First-principles data

Li3Ti2V3O10 (P-1, triclinic) | r2SCAN+U | shear modulus 67 GPa | Young's modulus 163 GPa
Ti7TaN8 (Fm-3m) | r2SCAN | shear modulus 199 GPa | Young's modulus 489 GPa
La4GeTe3 (Cmmm, orthorhombic) | r2SCAN | shear modulus 31 GPa | Young's modulus 78 GPa
Ca3AuSn3 (C2/m, monoclinic) | r2SCAN | shear modulus 30 GPa | Young's modulus 76 GPa
tetragonal CsN3 | r2SCAN | shear modulus 6 GPa | Young's modulus 17 GPa
Y3Co4 (Immm, orthorhombic) | r2SCAN | shear modulus 38 GPa | Young's modulus 99 GPa
Hg2In2S (R-3m) | r2SCAN | shear modulus 15 GPa | Young's modulus 40 GPa
Cu2CdSnTe2Se2 (C2, monoclinic) | r2SCAN+rVV10 | shear modulus 21 GPa | Young's modulus 56 GPa
La2Sc2O (P-3m1, trigonal) | r2SCAN | shear modulus 19 GPa | Young's modulus 49 GPa
cubic RuSe2 | r2SCAN | shear modulus 103 GPa | Young's modulus 252 GPa
B1 CdS | r2SCAN | shear modulus 39 GPa | Young's modulus 100 GPa; vs measured: CdS (hexagonal, P63mc): shear modulus = 15 GPa (293 K, polycrystal average from single-crystal data), Young's modulus = 42 GPa (293 K, polycrystal average from single-crystal data)
ScZr3O (Pm-3m, cubic) | r2SCAN | shear modulus 63 GPa | Young's modulus 160 GPa
Ti3Mo13 (C2/m, monoclinic) | r2SCAN+rVV10 | shear modulus 102 GPa | Young's modulus 269 GPa
BiRhS (P2_13, cubic) | r2SCAN+rVV10 | shear modulus 69 GPa | Young's modulus 175 GPa
Sc5Sb4Se (R-3m, rhombohedral) | r2SCAN+rVV10 | shear modulus 45 GPa | Young's modulus 113 GPa
TiMo5 (C2/m, monoclinic) | r2SCAN+D4 | shear modulus 105 GPa | Young's modulus 275 GPa
LT-ZrMo2O8 | r2SCAN | shear modulus 26 GPa | Young's modulus 68 GPa
Sr7Pd5 (C2/m, monoclinic) | r2SCAN | shear modulus 13 GPa | Young's modulus 34 GPa
SrPd4Si2 (P4_2/mnm, tetragonal) | r2SCAN | shear modulus 50 GPa | Young's modulus 132 GPa
PtSi2 (Pnnm, orthorhombic) | r2SCAN | shear modulus 79 GPa | Young's modulus 203 GPa
Li2Pd3Au7 (Fmmm) | r2SCAN+rVV10 | shear modulus 35 GPa | Young's modulus 97 GPa
Sc3SiC3 (Cmcm) | r2SCAN | shear modulus 98 GPa | Young's modulus 242 GPa
Sc6NpO12 (R-3, rhombohedral) | r2SCAN | shear modulus 71 GPa | Young's modulus 187 GPa
GaV3O8 (Cm) | r2SCAN+U | shear modulus 62 GPa | Young's modulus 164 GPa
PdAg2 (C2/m, monoclinic) | r2SCAN+rVV10 | shear modulus 43 GPa | Young's modulus 117 GPa
Zn2Sn2SbAs3 (C2, monoclinic) | r2SCAN+rVV10 | shear modulus 33 GPa | Young's modulus 84 GPa
Sc2Si (Pnma, orthorhombic) | r2SCAN+rVV10 | shear modulus 51 GPa | Young's modulus 128 GPa
GdAgSn (P63mc) | r2SCAN | shear modulus 44 GPa | Young's modulus 111 GPa
Ca2InRuO6 (C2/m, monoclinic) | r2SCAN | shear modulus 64 GPa | Young's modulus 169 GPa
Ce3HfSb5 (P6_3/mcm, hexagonal) | r2SCAN | shear modulus 37 GPa | Young's modulus 92 GPa
Fe5Al8 (I-43m, cubic) | r2SCAN | shear modulus 55 GPa | Young's modulus 145 GPa
Heusler Co2NbAl | r2SCAN | shear modulus 111 GPa | Young's modulus 281 GPa